Calculated properties

Fm-3m TiN(100) on Fd-3m ZnGa2O4(100); r2SCAN+rVV10; shortest nearest-neighbor distance across the interface 1.74 angstrom
Pn-3m SiC2N4(100) on top of R3m Ga3PO7(11-20); r2SCAN+rVV10 with HSE06 band edges; VBO (SiC2N4 relative to Ga3PO7) 0.306 eV; CBO (SiC2N4 relative to Ga3PO7) 0.402 eV
P42/mnm NiF2(101) with a Cmc21 Mg2PN3(100) overlayer; r2SCAN+rVV10; interfacial work of separation 2.21 J m-2; shortest nearest-neighbor distance across the interface 1.90 angstrom; dipole potential step across the interface -2.76 eV
F-43m SiC(111)B on P-3m1 HfS2(0001); r2SCAN+rVV10 with HSE06 band edges; VBO (SiC relative to HfS2) 0.609 eV; CBO (SiC relative to HfS2) 0.987 eV
Pm-3m CsCl(100) on I-42d CuInS2(110); r2SCAN+rVV10 with HSE06 band edges; VBO (CsCl relative to CuInS2) -2.60 eV; CBO (CsCl relative to CuInS2) 2.80 eV
Cc Ga2S3(010) with a P63/mmc Zr(0001) overlayer; r2SCAN+rVV10; shortest nearest-neighbor distance across the interface 2.50 angstrom
1L-YOBr/1L-MoTe2; r2SCAN+rVV10; adhesion energy 12.8 meV/Å²; interlayer distance 3.77 angstrom; interlayer dipole step -0.0755 eV
P63/mmc WSe2(0001) on top of Cmcm BaPdS2(010); r2SCAN+rVV10 with HSE06 band edges; VBO (WSe2 relative to BaPdS2) -0.387 eV; CBO (WSe2 relative to BaPdS2) -0.173 eV